{"compound": "amorphous InGaZnO₄ quenched at 3 K/ps", "system": "In atom (bonded to 5 O; to 6 O without the defect; 3.10 Å from the defect) at interstitial H (charge +1; as a hydroxyl; nearest metals Ga at 2.3 Å, Ga at 2.6 Å, In at 2.8 Å, In at 3.1 Å and In at 3.1 Å)", "method": "r2SCAN", "remark": "such values missed their lab check, which had only other elements; a learned potential made the glass", "¹¹⁵In C_Q [MHz]": -218, "electric-field-gradient (EFG) asymmetry η": 0.46}